Within MACE-MPA-0 (machine-learned potential), Ca(Zr) in ZrTe (P-6m2, no. 187) (1/18 substitution) is found to have an energy of substitution of -0.15 eV.

Within GGA-PBEsol, a neutral Sn vacancy in Pb3SnSSe3 (Amm2) (32-atom cell, from the pure elements) is found to have a formation enthalpy of 1.58 eV.